Computed values

compound	system	theory	remark	ground-state QTAIM charge of Ag [e]	Bader atomic charge q(Ag) in the core-hole final state, hole charge counted [e]
clean Ag(111) surface	surface Ag atom (bonded to 9 Ag, and to Ti of the adsorbate; 0.1 Å below the adsorbate-free surface's top heavy atom) beside the adsorbed product of the step TiCl4 → TiCl3* + Cl*, coverage 0.87 per nm²	r2SCAN on r2SCAN+rVV10 geometries	the product may have lower forms	-0.23	0.15